Calculations on AgCuAlInSe₄ (space group I4̄) with MACE-MPA-0 (machine-learned potential) yield an atomic volume of 25.4 Å3/atom.
Calculations on Ni₃In₂ (space group P3̄m1) with WC yield an atomic volume of 15.3 Å3/atom.
Calculations on Sr₂CoGa₂O₆ (space group C2/m) with r2SCAN yield an atomic volume of 13.8 Å3/atom.
With r2SCAN, we obtain for Zr₂Ir₃CuSi₄ (space group P4̄m2) an atomic volume of 15.5 Å3/atom.